Calculated properties

crystal; symmetry; method; B/G ratio; longitudinal sound velocity [km/s]; shear sound velocity [km/s]; Debye velocity [km/s]; Debye temperature [K]; lower limit of lattice thermal conductivity [W/m-K]
Co2S3; Pbcn, no. 60; r²SCAN; 1.42; 7.40; 4.46; 4.93; 617; 1.6